[transition-state theory on optB88-vdW//r²SCAN+rVV10] Mo (110), bare, reaction [C4H9O3P]H* + MoOCl4 → [C4H9O3P]MoOCl3* + HCl at a full inhibitor layer of butylphosphonic acid (bound by BuPO3H2 → PC4H10O3* + ½ H2; 5.9 per nm²), 1.54 nm² supercell, gas pressure 10 Pa (remark: not checked against measurements; each molecule is taken to wait as the bound ion; from a constrained structure, not a true saddle; its electronic state is in doubt; the adsorbed precursor is ionized, so this holds only at about one per cell; the final products' energy is unknown; with estimated vibrations): log10 of the net rate per site in s⁻¹ at 250 °C, for this reaction in the absence of competing ones = -36.7, log10 of the net rate per site in s⁻¹ at 400 °C, for this reaction in the absence of competing ones = -26.0, log10 of the net rate per site in s⁻¹ at 550 °C, for this reaction in the absence of competing ones = -21.0
[PBEsol ΔSCF on r²SCAN+rVV10 geometries] bare (0001)-oriented ruthenium surface, N atom (bonded to H and 2 C, and to Ru of the surface) of intact adsorbed imidazole, adsorbed at an areal density of 0.99/nm² (remark: not checked against measurements): core-level N 1s binding-energy shift (relative to N bonded to H and 2 C in gaseous imidazole, after adding the adsorbate-free surface's work function) = -1.33 eV